First-principles data

crystal & space group & functional & bulk modulus B [GPa] \\
\hline
trigonal BaMgAu$_2$Si$_2$ & P-3m1 & DFT (PBEsol) & 79 \\
Nb3Rh & Pm-3n & DFT (PBEsol) & 220 \\